Computed values

formula, case, method, remark, "most negative segregation energy among the sites, from the most stable site in bulk Ru (negative = attractive) [eV]"
F at the (10-13)[1-210] symmetric tilt grain boundary in hcp Ru, 1.5 solute atoms per nm², RPBE, the same calculation in r2SCAN missed its lab check, -1.46